Simulation summary

Mn3FeNi4 (P4/mmm) by rVV10 → volume 12.3 Å³ per atom
stannite Cu2CdSiTe4 (I-42m), -3% (100) biaxial strain by MACE-MPA-0 (machine-learned potential) → volume 28.4 Å³ per atom
Y2W (I4/mmm) by DFT-PBEsol → energy of formation 0.49 eV per atom
AuBGeS4 (I-4) by DFT-PBEsol → elastic Debye temperature 264.1 K
Cu4SiGeTe6 (Cm), -2.4% (100) biaxial strain by r2SCAN+SOC → calculated band gap 0.00 eV
orthorhombic PdSn, under uniaxial strain of +1.5% in the [100] direction by WC → density of states within about 0.2 eV of the Fermi level 0.248 states/eV per atom
Y3CoZn2 (P4/mmm) by PBEsol+DMFT → largest lasting moment of a d shell in the paramagnet 0.499 μB, largest instantaneous moment of a d shell 1.509 μB, mass enhancement of the quasiparticles 1.471
TaPt6Ga (Cmmm) by MACE-MPA-0 (machine-learned potential) → volume 15.6 Å³ per atom
MnInGe (I4mm) by DFT (r2SCAN) → energy of formation 0.15 eV per atom
Rb2SrSn2S4 (C2/m), +2% (001) biaxial strain by HSEsol → calculated band gap 1.32 eV
GeH3Cl (Cmc21), at 1 GPa by r2SCAN+D3(BJ)-ATM → calculated band gap 5.11 eV
ZrW3CrN5 (R3m) by DFT (r2SCAN) → spin polarisation near the Fermi level 12.61 %, largest spin moment on one atom 2.832 μB